Simulation summary

PBEsol run on Si on an Al site at the Al-terminated θ-CuAl₂(001)/N-terminated WC-type TaN(0001) coincidence interface, one solute atom per 1.08 nm², matched at 3:15 surface cells, rotated by 15°, TaN strained by 0.1% and -3.7% (remark: not checked against measurements; an idealized interface, with no sites tried inside the TaN) finished: segregation energy from a substitutional site in bulk CuAl2 (negative if bound) (most stable site) = -0.31 eV
RPBE run on germanium substituting for copper at the Σ5 (310)[001] symmetric tilt grain boundary in θ-CuAl₂, one solute atom per 0.91 nm² (remark: not checked against measurements) finished: segregation energy from a substitutional site in bulk CuAl2 (negative if bound) (most stable site) = -0.04 eV
r²SCAN run on W substituting for Cu at the coincidence interface of Al-terminated θ-CuAl2(001) with O-terminated α-quartz SiO2(0001), one solute atom per 1.08 nm², matched at 3:5 surface cells, rotated by 15°, SiO2 strained by 3.5% and -0.4% (remark: not checked against measurements; an idealized interface, with no sites tried inside the SiO2; the partner has distorted) finished: segregation energy from a substitutional site in bulk CuAl2 (negative if bound) (most stable site) = -1.20 eV